Computed values

When Fm-3m Cu(111) on P42/mnm SnO2(101), fit 2 is calculated with r2SCAN+rVV10 (remark: this method failed a lab check: work of separation), the work of separation is 1.80 J/m². We ran r2SCAN+rVV10 on RbF(100)/InN(10-10) and found that its work of separation is 0.603 J/m², its shortest distance across is 2.24 Å and its interface dipole is -2.49 eV.